First-principles data

Crystal	Space group	Case	Method	Result
Ta(0001) slab	P6<sub>3</sub>/mmc	9.3 Å film	MS0	DOS near E<sub>F</sub> (about ±0.2 eV) 1.248 states/eV per atom
Ca8Y15PbO32	R-3m	-	DFT-HSE06	cell parameter a 13.59 Å; c lattice constant 16.61 Å